NbN(100) + 7.7 H/nm² (adsorbed on the bare surface), 0.78 nm² cell by RPBE//r²SCAN+rVV10 (remark: a rebuilt layer, which a real surface needn't reach) => vacuum level relative to the Fermi level 2.85 eV, change in work function from the unmodified surface -0.15 eV